First-principles data

Compound	Space group	Case	Functional	Remark	Surface formation energy [J m-2]	measured
orthorhombic WPt	Pmma	(001) facet, t$_{film}$ = 10.0 Å	EAM (force field)	-	1.9	-
monoclinic Ga$_3$AlN$_2$P$_2$	Cm	(010) facet, t$_{film}$ = 5.3 Å	PET-MAD-S 1.6+D3(BJ) (machine-learned potential)	-	1.2	-
SnSi	I-4m2	(100) surface, 13.4 Å film	PBE	-	0.6	-
t-zirconia	-	(100) facet, t$_{film}$ = 3.6 Å	rigid-ion Morse (force field)	doubtful	2.2	ZrO2 (tetragonal, P42/nmc): mean surface energy = 0.9 J/m² (powder, nanostructure, surface enthalpy, nanocrystalline, area from XRD crystallite size, oxide melt solution calorimetry)